freestanding (101)-oriented ZrO2 thin film 8 cation layers thick, cut from the ferroelectric orthorhombic Pca2_1 phase, polar axis c, with 1 × (F⁻ added on the positive face and H⁺ added on the negative face) per 37 Å² cell
functional: r²SCAN+rVV10
remark: not checked against measurements
CN_eff (cation layer 1 from the polarization's positive face): 5.1
CN_eff (cation layer 2 from the polarization's positive face): 6.6
CN_eff (cation layer 3 from the polarization's positive face): 6.8
CN_eff (cation layer 4 from the polarization's positive face): 6.7
CN_eff (cation layer 5 from the polarization's positive face): 6.7
CN_eff (cation layer 6 from the polarization's positive face): 6.8

t-HfO2 (112) slab in vacuum (P42/nmc, 8 cation layers), indexed on a 3.6 × 3.6 × 5.2 Å cell, with 1 × (O replaced by 2 F) on each face per 36 Å² cell
functional: r²SCAN+rVV10
remark: not checked against measurements; it may have no barrier to the lower form; only metastable
mean effective coordination number CN_eff for cation plane 1 from the top surface and its counterpart from the bottom surface: 5.6
mean effective coordination number CN_eff for cation plane 2 from the top surface and its counterpart from the bottom surface: 6.1
mean effective coordination number CN_eff for cation plane 3 from the top surface and its counterpart from the bottom surface: 6.7
mean effective coordination number CN_eff for cation plane 4 from the top surface and its counterpart from the bottom surface: 6.2